First-principles data

We ran r²SCAN+rVV10 on LaI (space group P63/mmc) and found that its density of states at the Fermi energy is 0.18 per eV per atom.

We ran r²SCAN+rVV10 on Tl2AgU2S6 (space group C2/m) and found that its density of states at the Fermi energy is 0.12 per eV per atom.